First-principles data

- ZrBeSi in P63/mmc, +1.5% biaxial strain in the (10-10) plane, other dimensions held: WC elastic strain energy 6.192 meV/atom, average in-plane normal stress (+ tensile, − compressive) 4.909 GPa
- germanium selenide, 2D form, +2.4% uniaxial strain along a shortest lattice vector: DFT (LDA) elastic strain energy 3.083 meV/atom, uniaxial stress (tension positive) 1.027 N/m
- GaAl5PSb4As in Pm, +1.5% biaxial strain in the (100) plane: PET-OMat-S (machine-learned potential) elastic strain energy 4.192 meV/atom, average in-plane normal stress (+ tensile, − compressive) 1.609 GPa
- InGa2PSb2 in Imm2, +0.8% uniaxial strain along [100]: DFT-PBEsol elastic strain energy 0.398 meV/atom, uniaxial stress (tension positive) 0.628 GPa